According to DFT (LDA), AlSn3Zr5 (space group P63/mcm) has a calculated band gap of 0.0 eV.

According to PBE+D3(BJ), HfSSe (space group C2/m) has a calculated band gap of 0.6 eV.

According to DFT (LDA), AsFMo (space group R3m) has a calculated band gap of 1.1 eV.

At the hybrid DFT (HSE06) level, a sheet of GeCrTe3 (space group R-3) (2 layers) shows a calculated band gap of 0.9 eV. As measured, bulk GeCrTe3 (R-3) has a band gap of 0.6 eV (indirect, approximate).